Task: estimate the r²SCAN-L result for NbIrCu4 (space group F-43m).
Answer: volume 12.9 Å^3/atom